DFT results

At the DD-RSH-CAM level, Zn in an interstitial position in rhombohedral AlF3 shows a d_min(Zn–F), q = +2 of 2.02 angstrom, a d_min(Zn–F), q = +1 of 2.27 angstrom and a d_min(Zn–F), q = 0 of 2.43 angstrom.
At the DD-RSH-CAM level, a Zn-for-Mg substitution in rutile MgF2 in P42/mnm shows a d_min(Zn–F), q = +1 of 1.81 angstrom, a Δr(Zn) from the lattice site, q = +1 of 0.00 angstrom, a d_min(Zn–F), q = -2 of 2.29 angstrom and a Δr(Zn) from the lattice site, q = -2 of 0.71 angstrom.
According to DD-RSH-CAM, Zn in an interstitial position in α-CaF2 has a d_min(Zn–F), q = +2 of 2.12 angstrom, a d_min(Zn–F), q = 0 of 2.50 angstrom and a d_min(Zn–F), q = -2 of 2.56 angstrom.